DFT results

* the reaction SiH3CH3* → CH3* + SiH3* on Si-terminated tetragonal MoSi2(112) precovered with 9.7 CO per nm², 1.24 nm² cell: r2SCAN+rVV10//rev-vdW-DF2 (remark: the same calculation in rev-vdW-DF2 missed its lab check on clean surfaces' barriers; the surface itself rearranges; the layer rearranges into a lower form than its reference; an adsorbed state may be short-lived; the layer has a lower arrangement that the search missed; the barrier may be too high, as the path starts above the reactants' lowest state; counts from the reactant's rearranged layer; the top may be too high, as its layer is in a higher form than the reactant's; may include a further rebuilding of the surface; only an estimate, as no saddle converged) activation energy (Ea) relative to the adsorbed reactant state 3.02 eV